Calculated properties

HSE06+rVV10 on r2SCAN+rVV10 geometries predicts that single Sb atom on suspended 1H-MoS₂ monolayer with three S-column vacancies surrounding a single ring (remark: not checked against measurements; leaving the opening costs more) has a permeation barrier across the sheet, referenced to the landing site of 0.73 eV.

rev-vdW-DF2 on r2SCAN+rVV10 geometries gives Fe adatom on free-standing graphene with a divacancy having 4 edge C atoms substituted by O (remark: not checked against measurements; a lower path may be missing; a trap on the path costs more to leave; assumes that the spin changes freely) a permeation barrier across the sheet, referenced to the landing site of 0.73 eV.